Calculated properties

Pt(PF3)(ads) → Pt(ads) + PF3(ads) on PtSi(011) (b < a < c), Si termination, Si precoverage 10.1 nm⁻², in-plane cell area 1.58 nm² | rev-vdW-DF2 (remark: this method missed its lab check on clean surfaces' barriers; the saddle has no imaginary mode on a rigid slab) | reaction barrier measured from the adsorbed reactant 1.39 eV
wurtzite beryllium oxide, beryllium divacancy, energetically preferred configuration in each charge state | DD-r2SCAN (remark: the spin is unsure; not checked against measurements) | E(0/−) - E_VBM 2.62 eV | pressure derivative of the (0/-1) level position above the valence-band maximum 4 meV/GPa | pressure dependence of the (0/-1) level depth below EC, d(EC − ET)/dP 47 meV/GPa
c-silicon, substitutional Bi adjacent to substitutional S, charge 0, spin 1/2, about Cs symmetry, nucleus: Si with 1 S at 2.30 Å and 3 Si at 2.33 to 2.36 Å, 4.0 Å from the atom with the most spin | PBEsol on HSE06 geometries (remark: probably depends on the cell's size; the isotropic part lacks core polarization) | isotropic ²⁹Si hyperfine parameter A_iso -11.0 MHz | ²⁹Si dipolar hyperfine coupling T (A∥ = a_iso + 2T) -6.59 MHz
a-InZnO (In:Zn = 1:3), O atom (bonded to 3 In; to 4 In without the defect; 2.90 Å from the defect) at an O vacancy with one H 2.1 Å away (charge -1; as H on metal; the missing O was bonded to 2 In and 2 Zn; the metals nearest to the vacant site are Zn at 1.7 Å, In at 2.0 Å, Zn at 2.3 Å, In at 2.6 Å and Zn at 2.6 Å) | r²SCAN (remark: such values missed their lab check; a learned potential made the glass; it may ionize in a larger cell; metals trap two of the electrons, and in HSE06 such forms are almost never as stable as charge +1) | ¹⁷O C_Q 4.35 MHz | quadrupole asymmetry parameter η 0.67
clean W(110), ordered monolayer of the phosphonic acid C7H9O3P (R-PO(OH)2 → RPO3H* + ½ H2, R = benzyl), 2-molecule cell, 4.04 molecules/nm² | r2SCAN+rVV10 on rev-vdW-DF2 geometries (remark: not checked against measurements) | per-molecule reaction energy ΔEr (from the uncoated surface and gaseous reactant, ΔEr < 0 favorable) -3.35 eV | work function of the bare surface 5.02 eV
SiIN(C(CH3)(NCH3))(CH3)* → Me-amd* + SiI* over NiSi(010), Ni/Si termination, axes b < a < c, Me-amd: N,N'-dimethylacetamidinate | RPBE//rev-vdW-DF2 (remark: not checked against measurements) | reaction energy with each species adsorbed separately -0.90 eV
OH-terminated m-ZrO2(-111) (4.5 bridging OH nm⁻²), C atom (in C6H18N3O3Zr; bonded to 2 H, N and O) of the adsorbed product of the step O-Zr(NMe2)3* + O3 → O-Zr(NMe2)2(NMeCH2-OOOH)* (earlier: Zr(NMe2)4 binds at O-H and loses NMe2 as HNMe2), 0.75 nm⁻² coverage | HSE06 ΔSCF on r2SCAN+rVV10 geometries (remark: not checked against measurements; the product may have lower forms) | C 1s core-level shift (CLS) vs. gas-phase Zr(NMe2)4 C bonded to 3 H and N, mean of 8 alike atoms 0.99 eV
zinc-blende gallium arsenide, Ti interstitial, charge +1, spin 3/2, about Td symmetry, nucleus: Ga with 4 As at 2.45 to 2.46 Å, 8.39 Å from the atom with the most spin, mean of 24 alike | PBEsol on HSE06 geometries | spin-up minus spin-down electron count in the atom's Voronoi cell 0.002 electrons
the reaction cyclo[C(CHCHO)CHCHCHCH]* + O* → cyclo[C(CHCO)CHCHCHCH]* + OH* on Rh(100) | harmonic transition-state theory on optB88-vdW//rev-vdW-DF2 (remark: the same calculation in rev-vdW-DF2 missed its lab check on barriers) | log10 k_fwd (s⁻¹ per site, unit coverages) at 200 °C 1.7 | log10 k_fwd (s⁻¹ per site, unit coverages) at 300 °C 3.6 | log10 k_fwd (s⁻¹ per site, unit coverages) at 400 °C 4.9 | log10 of the backward rate constant in site⁻¹ s⁻¹ at 300 °C and unit coverages 3.3
SiO2 on Si(001) (model 3), Si atom (bonded to 4 Si at 2.39 to 2.56 Å; 1.9 Å from the defect's centre; 3.5 Å into the Si from the interface) at a Si vacancy with added H (charge +1; 3.1 Å into the Si from the interface) in a stack | HSE06 (remark: one small model of the interface; atoms move off their sites) | ground-state Si partial charge from intrinsic atomic orbitals -0.03 e
amorphous In-Ga-Zn oxide (In:Ga:Zn = 1:3:2), O atom (bonded to 2 In and 2 Ga; 3.91 Å from the defect) at an O vacancy with one H 2.1 Å away (charge -1; as H on metal; the missing O was bonded to 1 In, 1 Ga and 1 Zn; the metals nearest to the vacant site are Zn at 1.5 Å, Ga at 1.6 Å, In at 2.4 Å, Ga at 3.1 Å and Zn at 3.3 Å) | r²SCAN (remark: not checked against measurements; a learned potential made the glass; the structure isn't a minimum in HSE06; metals trap two of the electrons, and in HSE06 such forms are almost never as stable as charge +1; without the cell's charged background, about 0.2 eV higher per unit of positive charge; with the core hole its sign may differ) | O 1s binding energy shift in the initial-state approximation, relative to the O mean in the pristine film 0.38 eV | defect-induced initial-state shift in the O 1s binding energy of the same atom -0.04 eV
amorphous In-Zn oxide (In:Zn = 1:5), O atom (neighbours In at 2.01 Å (which has 4 O), Zn at 2.01 Å (4 O), Zn at 2.12 Å (4 O), Zn at 2.27 Å (4 O); 2.29 Å from the defect) at an O vacancy (charge 0; the missing O was bonded to 1 In and 3 Zn; nearest metals Zn at 1.7 Å, Zn at 1.9 Å, Zn at 2.0 Å, In at 2.6 Å and Zn at 3.1 Å) | LAK with a full core hole on r2SCAN geometries (remark: such values missed their lab check; a learned potential made the glass; it may ionize in a larger cell) | O K-edge onset energy relative to that of the same atom in the defect-free cell -0.83 eV | shift of the intensity-weighted mean energy of the O K-edge absorption vs. the same atom with the defect absent -0.54 eV
oxygen vacancy with incorporated nitrogen near the interface between amorphous HfO2 and the amorphous Al2O3 beneath it, z = 0.1 Å into amorphous Al2O3, with z = 0 at interface 1 | HSE06 (remark: one site in one model; the defect moves or rebonds away from this site) | net spin polarization N↑ − N↓ in charge state +5 0.00 μB | N–O bond length, the shortest bond of the N atom, in charge state +5 1.189 Å | intrinsic atomic orbital (IAO) partial charge of N in charge state +5 0.34 e
amorphous Al2O3 film on amorphous SiO2, O vacancy (charge 0; 3.7 Å into the amorphous Al2O3 from the interface; nearest its centre are Al at 1.5 Å, Al at 1.6 Å and Al at 1.8 Å) in a stack | PBEsol on HSE06 geometries (remark: atoms' shifts narrowly missed their lab check; one small model of the interface) | initial-state O 1s BE shift due to the defect for the atom with the 2nd highest of 3 distinct values 2.7 Å from its center 0.04 eV | initial-state O 1s core-level shift (CLS) in binding energy due to the defect for a single atom at 2.7 Å from its centre (highest in value of 3 inequivalent sites there) 0.17 eV | defect-induced ΔEB(O 1s) (initial state, one atom 2.8 Å from the defect center, lower of 2 distinct values there) -0.06 eV | defect-induced chemical shift of the oxygen 1s binding energy (initial state, one atom, higher-valued of 2 environments at 2.8 Å from the defect centre) 0.08 eV | defect-induced initial-state Al 2p CLS of a single atom at 2.8 Å from the centre of the defect 0.02 eV | defect-induced initial-state O 1s CLS of a single atom at 2.9 Å from the centre of the defect -0.06 eV
polar Pca2_1 Hf0.5Zr0.5O2(001) slab between the N faces of two TiN(111) electrodes shorted together, 8 cation planes thick, ordered alloy, rock-salt TiN strained to fit the film, abrupt single-domain model, polarization counted from cubic fluorite, with 1 O added for each outermost cation at its top interface, polarized away from the top interface | RPBE on r2SCAN+rVV10 geometries (remark: not checked against measurements; an electrode reconstructed; an electrode reconstructed in the reference capacitor; includes any change in the interface's reconstruction) | uncorrected reaction energy for adding oxygen to the stoichiometric interface from O2 at 0 K -2.23 eV per O added
an N dangling bond (backed by three Ga) with Se in place of the N near the interface of Si3N4 on the polar faces of Al0.25Ga0.75N, 1.0 Å into the Al0.25Ga0.75N from interface 2, the N face, (000-1), of Al0.25Ga0.75N against Si3N4 | HSE06 (remark: one site in one model; this method missed its lab check) | Fermi level position above the Al0.25Ga0.75N VBM where the stable charge state changes between +2 and +1 1.05 eV | Fermi level position above the Al0.25Ga0.75N VBM where the stable charge state changes between +1 and 0 1.26 eV
CH3 adsorbed on Al-terminated θ-CuAl2(001) precovered with 3.3 dmap per nm², 1.83 nm² cell, dmap: 1-dimethylamino-2-propoxide | RPBE//rev-vdW-DF2 (remark: the same calculation in rev-vdW-DF2 missed its lab check on clean surfaces; the clean surface's cell may differ in width) | coverage-induced change in adsorption energy from the clean surface (positive if weaker) -0.26 eV
Ge on Si's site near the interface of SiO2 on Si0.75Ge0.25(001) strained to Si, 3.3 Å into the amorphous SiO2 from interface 2, at a site bonded to 4 O, Fermi level at the VBM of Si0.75Ge0.25, against Ge and Si | HSE06 (remark: one site in one model; not checked against measurements) | formation energy, charge state 0 3.64 eV
InAs (001) (beta2(2x4) reconstruction, otherwise clean), reaction CH3* → CH3(g) (desorption of a radical) at a surface In atom at the trench's edge, an adjacent As free of adsorbates, cell area 2.96 nm² | r2SCAN+rVV10 | In-C bond length before breaking 2.17 Å
alpha-alumina (R-3c), vanadium dopant on an Al site, 1×10^20 uncharged defects per cm³, each with 2 unpaired electrons, mean over directions | PBEsol (partly with r2SCAN force constants) + T-matrix and Boltzmann transport (remark: the same calculation in r2SCAN missed its lab check; leaves out scattering by the defect's spin or reorientation; sensitive to a small gap between the defect's levels) | phonon thermal conductivity at room temperature with the defect's mass mismatch but unchanged force constants 34.4 W/m·K | LTC at room temperature with the defect modelled solely by changes in interatomic force constants 34.8 W/m·K
reaction Al(CH3)2Cl* → Al(CH3)Cl* + CH3* on Al/Sc-terminated Al3Sc(111) precovered with 2.5 Me-amd per nm², 2.03 nm² cell, Me-amd: N,N'-dimethylacetamidinate | harmonic transition-state theory on RPBE//rev-vdW-DF2 (remark: the layer rearranges into a higher form than its reference, and a lower one may exist; may be too fast, as any rise to the separated fragments isn't counted) | log₁₀ of the reaction probability per gas-surface collision at 300 °C, without blocking by the layer -21.8
polar orthorhombic (Pca21) ZrO2 with S on 1.56% of the anion sites, stress-free, Zr32O63S cell, single domain, axis 1 the long one and 3 along the polarization as counted from fluorite | r²SCAN (remark: not checked against measurements) | C44 82 GPa | C55 83 GPa | C66 118 GPa
tetragonal (P42/nmc) HfO2 with Sc on 9.38% of the cation sites and V on 9.38% of the cation sites, stress-free, one quasi-random Hf26Sc3V3O64 cell | r2SCAN+rVV10 (remark: the tetragonal cell is distorted, and is tetragonal only on average) | average QTAIM atomic charge of Sc 2.14 e | average QTAIM atomic charge of Hf 2.74 e | average QTAIM atomic charge of V 2.33 e | average QTAIM atomic charge of O -1.32 e
rutile (titanium dioxide), Ni dopant on a Ti site, charge +2, spin 1, about Cs symmetry, nucleus: O with 3 Ti at 1.93 to 2.04 Å, 2.75 Å from the atom with the most spin | r2SCAN on HSE06 geometries (remark: a lower, rearranged state exists; the ground state is unsure) | e²qQ/h for ¹⁷O -1.49 MHz | spin-up minus spin-down electron count in the atom's Voronoi cell 0.059 electrons